First-principles data

a 4-atom Al cluster on Cu(111), lowest heaped or upright form by r²SCAN+rVV10 → shortest Al-Al bond length in the cluster 2.57 Å, shortest distance to a surface Cu atom 2.35 Å, net Bader charge of the cluster 2.42 e, Σm_Hirshfeld over the cluster atoms (spin only) 0.0 μB, energy to detach the cluster from the support with its shape held frozen (positive if bound) 7.80 eV
3R-MoS₂ (space group #160), point defect Ge(Mo), using elemental reference phases for the atomic chemical potentials by HSE06 hybrid DFT (remark: a hybrid suits this metal reservoir poorly; not checked against measurements) → midgap formation energy 5.07 eV, most stable charge state with the Fermi level at midgap -2 e, formation energy E_f of the defect with charge 0 for a Fermi level at the top of the valence band 5.59 eV, formation energy E_f of the defect with charge -1 for a Fermi level at the top of the valence band 5.77 eV, formation energy E_f of the defect with charge -2 for a Fermi level at the top of the valence band 6.41 eV